| compound | case | method | remark | participation of the named motion in the band [%] |
|---|---|---|---|---|
| α-cristobalite SiO2(101) surface with 4.9 single silanol groups per nm² | band of the bend of CH bonded to two C and Ru (mixed with the C-C stretch of CH bonded to two C and Ru; the 3rd highest in wavenumber of 6 such; 2 modes per cell) at the reacting site after the step O-H* + RuCpEt(CO)2 → O-Ru(C5H5)(CO)2* + C2H6, 1.6 nm² cell | r2SCAN+rVV10 | the product may have lower forms | 71 |